Compound & System & Theory & Remark & ¹⁷O quadrupole coupling C_Q (eQV_zz/h) [MHz] & Electric field gradient asymmetry parameter \\
\hline
amorphous InGaZnO4 generated with a cooling rate of 270 K/ps & O atom (of a hydroxyl; neighbours Zn at 1.99 Å (which has 4 O), In at 2.17 Å (6 O), In at 2.45 Å (6 O); H at 1.006 Å; 1.01 Å from the defect) at interstitial H (charge -1; as a hydroxyl; nearest metals Ga at 2.5 Å, Zn at 2.6 Å, Zn at 2.7 Å, In at 2.7 Å and Zn at 2.8 Å) & HSE06 on r2SCAN geometries & such values missed their lab check; a learned potential made the glass; it may ionize in a larger cell; metals trap two of the electrons, and in HSE06 such forms are almost never as stable as charge +1; includes a lasting rearrangement of the glass & -3.95 & 0.53 \\